Computed values

[HSE06 hybrid DFT] IrPdZnSn(100) slab in #119, d_slab = 6.2 Å: computed E_g = 0.00 eV